Simulation summary

Q: What does HISS give for near-interface Si dangling bond (back bonds: 2 Si, 1 O) in HfSiO4 on Si(001) (0.7 Å into the Si from interface 1, the upper (001) face of Si against HfSiO4, total charge -1, reaction: Si-H + H in a bond of the channel → bare Si + H2) (remark: one path at one site in one model; the bonds that change differ from those named; the reactants have a lower arrangement; the same calculation in HSE06 missed its lab check)?
A: The energy of the initial state relative to the neutral dangling bond alone, H2 in the gas and an electron at the conduction edge of Si is -0.45 eV.